First-principles data

| Compound | System | Theory | Remark | Vertical optical emission energy, conduction band to defect, charge +2 before capture [eV] |
|---|---|---|---|---|
| m-HfO2 | H at an interstitial site paired with a Ca-on-Hf substitution, μ_tot(q = +2) = 1 μB, μ_tot(q = +1) = 0 μB | DFT-HSE06 | the same atoms are lower as another defect; such energies were too low in their lab check | 4.18 |